Calculated properties

According to r2SCAN with HSE06 band edges, interstitial H in ScAl7N8 in Cm has a (+/-) thermodynamic transition level above the valence band edge of 3.35 eV and a (+/-) thermodynamic transition level below the conduction band edge of 2.00 eV.
At the hybrid DFT (HSE06) level, Al on the Sn site in Al4SnSe7 in Pc, No. 7 shows a (+/0) thermodynamic transition level above the valence band edge of 1.95 eV, a donor ionization energy (+/0) of 1.26 eV, an acceptor ionization energy (0/-) of 2.13 eV and a (0/-) thermodynamic transition level below the conduction band edge of 1.08 eV.
According to hybrid DFT (HSE06), a H interstitial defect in orthorhombic Sb2Se3 has a (+/-) thermodynamic transition level above the valence band edge of 1.04 eV and a (+/-) thermodynamic transition level below the conduction band edge of 0.40 eV.
At the hybrid DFT (HSE06) level, the Hf-B pair (Hf(Al)–B(Al)) in wurtzite AlN in P63mc, No. 186 shows a (2+/+) thermodynamic transition level above the valence band edge of 0.18 eV, a (2+/+) thermodynamic transition level below the conduction band edge of 5.41 eV, a (+/0) thermodynamic transition level above the valence band edge of 4.70 eV, a donor ionization energy (+/0) of 0.90 eV, an acceptor ionization energy (0/-) of 5.06 eV and a (0/-) thermodynamic transition level below the conduction band edge of 0.54 eV.